Simulation summary

BaCaCuN (space group Cmcm)
functional: HSE06
mean atomic volume: 23.8 Å³ per atom

ZrCoGe (space group Cmc2₁)
functional: r2SCAN
mean atomic volume: 15.7 Å³ per atom

Hf4FeSi (space group P4/mcc)
functional: PET-OMat-S (machine-learned potential)
mean atomic volume: 18.6 Å³ per atom

Nb₄AlC₂As (space group P-6m2)
functional: SevenNet-0 (machine-learned potential)
mean atomic volume: 14.9 Å³ per atom